Formula	Case	Theory	Shortest N-Si distance (adsorbate N, surface Si) [angstrom]	Shortest N-Co distance (adsorbate N, surface Co) [angstrom]	max. C-C bond length (adsorbate) [angstrom]	r_max(C–N), adsorbate-internal bonds [angstrom]
iPr-amd adsorbed on Si-terminated CoSi2(111)	iPr-amd: N,N'-diisopropylacetamidinate	rev-vdW-DF2	1.89	2.10	1.53	1.53